[HSE06] bilayer of a-HfO2 on top of a-SiO2, O atom (bonded to 1 H at 0.96 Å and 3 Hf at 2.21 to 2.62 Å; bonded to the added H; 1.7 Å into the amorphous HfO2 from the interface) at an O vacancy with added H (charge +3; 0.9 Å into the amorphous HfO2 from the interface) in a stack (remark: one small model of the interface; includes a wider rearrangement of the stack; atoms move off their sites; the passivant doesn't stay bonded at the defect): intrinsic-atomic-orbital (IAO) charge of O (ground state) = -0.82 e
[HSE06 ΔSCF on r2SCAN geometries] amorphous In-Ga-Zn oxide (In:Ga:Zn = 1:3:2), O atom (of a hydroxyl; neighbours Zn at 2.05 Å (which has 4 O), Zn at 2.15 Å (4 O), In at 2.30 Å (5 O); H at 0.970 Å; 0.97 Å from the defect) at interstitial H (charge -1; as a hydroxyl; nearest metals Zn at 2.6 Å, Zn at 2.7 Å, Ga at 2.7 Å, In at 2.8 Å and Ga at 2.9 Å) (remark: a learned potential made the glass; metals trap two of the electrons, and in HSE06 such forms are almost never as stable as charge +1; without the cell's charged background, about 0.2 eV higher per unit of positive charge): core-level O 1s binding-energy shift (relative to its element's mean in the defect-free film) = 0.41 eV
[r2SCAN] amorphous Ga-Zn oxide (Ga:Zn = 1:5), Zn atom (bonded to 4 O; 3.47 Å from the defect) at an O vacancy holding one H (charge +1; as H on metal; the missing O was bonded to 1 Ga and 2 Zn; nearest metals Ga at 1.7 Å, Zn at 1.9 Å, Zn at 2.1 Å, Ga at 3.2 Å and Zn at 3.2 Å) (remark: such values missed their lab check; a learned potential made the glass): quadrupole coupling C_Q of ⁶⁷Zn = -16.5 MHz, field-gradient asymmetry η = 0.87
[HSE06] α-quartz GeO2 (P3121), Al on Ge's site next to N on O's site, charge +1, spin 1/2, about C1 symmetry, nucleus: O with 1 Al at 1.70 Å and 1 Ge at 1.71 Å, 2.56 Å from the atom with the most spin: net p spin on the atom (in its PAW sphere) = 0.011 electrons
[RPBE//rev-vdW-DF2] the reaction Ru(acac)2(CO)2* → Ru(CH3C(O)CC(CH3)O)(acac)(CO)2* + H* on Al-terminated RuAl(100) precovered with 14.9 Al per nm², 1.61 nm² cell, acac: acetylacetonate (remark: the layer is metastable): energy of the transition state relative to the gas-phase reactant = 2.20 eV
[DD-PBE0 on HSE06 geometries] cubic Y2O3 (Ia-3), Fe on Y's site, charge +1, spin 2, on the Y site with 6 O at a mean 2.28 Å, about Ci symmetry, nucleus: O with 1 Fe at 2.24 Å and 3 Y at 2.24 to 2.29 Å, 2.24 Å from the atom with the most spin, mean of 2 alike: isotropic ¹⁷O hyperfine coupling a = -12.1 MHz, axial ¹⁷O hyperfine coupling b (A∥ = a + 2b) = -4.26 MHz, quadrupole coupling eQVzz/h of ¹⁷O = -2.70 MHz, net spin on the atom (in its Voronoi cell) = 0.110 electrons
[PBEsol] bare Mo(110) surface, band of the symmetric Mo-O stretch of O bonded to C and two Mo (mixed with the Mo-C stretch of C bonded to Co, three Mo and O; one mode per cell) at the reacting site after the step CoCp(CO)2 → Co(C5H5)(CO)* + CO*, computational cell 1.1 nm² in area (remark: the product may have lower forms): mean length of the stretching bonds = 2.165 Å
[r2SCAN with semicore states] a-InGaO (In:Ga = 1:5), Ga atom (bonded to 5 O at 1.91 to 2.05 Å), quenched structure 3, no defects (remark: such values missed their lab check; a learned potential made the glass): quadrupole coupling C_Q of ⁷¹Ga = 23.7 MHz